Simulation summary

an isolated pair of neutral Si and Cr atoms, lowest electronic state found, head-on collision, by centre-of-mass energy by scalar-relativistic ωB97M-V (remark: not checked against measurements) => closest-approach distance at 1 eV 1.752 angstrom, closest-approach distance at 3 eV 1.618 angstrom, closest-approach distance at 10 eV 1.395 angstrom, closest-approach distance at 30 eV 1.159 angstrom, closest-approach distance at 100 eV 0.908 angstrom, closest-approach distance at 300 eV 0.674 angstrom
two-atom system of uncharged B and Ir in free space, head-on impact, CM-frame energies, lowest electronic state obtained by scalar-relativistic CCSD(T) (remark: not checked against measurements) => closest-approach distance at 1000 eV 0.4204 angstrom, closest-approach distance at 3000 eV 0.2754 angstrom
two-atom system of uncharged Cu and Br in free space, head-on impact, CM-frame energies, lowest electronic state obtained by scalar-relativistic CCSD(T) (remark: not checked against measurements) => closest-approach distance at 1 eV 1.645 angstrom, closest-approach distance at 3 eV 1.578 angstrom, closest-approach distance at 10 eV 1.434 angstrom, closest-approach distance at 30 eV 1.240 angstrom, closest-approach distance at 100 eV 1.000 angstrom
two-atom system of uncharged Li and In in free space, head-on impact, CM-frame energies, lowest electronic state obtained by scalar-relativistic PBE0 (remark: not checked against measurements) => closest-approach distance at 1000 eV 0.330 angstrom, closest-approach distance at 3000 eV 0.1975 angstrom